DFT results

We ran harmonic transition-state theory on optB88-vdW//rev-vdW-DF2 on Mo(C6H6)(CO)3(ads) → Mo(CO)3(ads) + C6H6(ads) on O-covered Mo(110), initial O coverage 11.4 atoms nm⁻² (periodic surface cell of 1.75 square nanometres) (remark: the same calculation in rev-vdW-DF2 missed its lab check on clean surfaces' barriers; the layer has a lower arrangement that the search missed; the surface itself rearranges; the layer rearranges into a higher form than its reference, and a lower one may exist; only an estimate, as no saddle converged) and found that its log10 of the reactive sticking probability at 300 °C, assuming no blocking by the layer is -12.8. When the reaction Ru(C2H5)Cp(CO)2* → Ru(C2H4)Cp(CO)2* + H* on Ru(0001) precovered with 1.9 (Cp) per nm² (periodic surface cell of 1.59 square nanometres) is calculated with harmonic transition-state theory on RPBE//rev-vdW-DF2 (remark: may be too fast, as any rise to the separated fragments isn't counted), the log10 of the reactive sticking probability at 300 °C, assuming no blocking by the layer is -17.2. We ran harmonic transition-state theory on rev-vdW-DF2 on the reaction BH3* → BH2* + H* on Rh(111) precovered with 7.0 Cl per nm² (1.01 nm² cell) (remark: this method missed its lab check on clean surfaces' barriers; any barrier to entering the layer is left out) and found that its log10 of the reactive sticking probability at 300 °C, assuming no blocking by the layer is 0.0. We ran harmonic transition-state theory on rev-vdW-DF2 on the reaction Cu(acac)2* → Cu(CH3C(O)CHC(CH2)O)(acac)* + H* on Al-terminated θ-CuAl2(001) precovered with 15.9 Al per nm² (1.83 nm² cell, acac: acetylacetonate) (remark: this method missed its lab check on clean surfaces' barriers; may be too fast, as any rise to the separated fragments isn't counted) and found that its log10 of the probability of reaction per surface impingement from the gas at 300 °C is 0.0.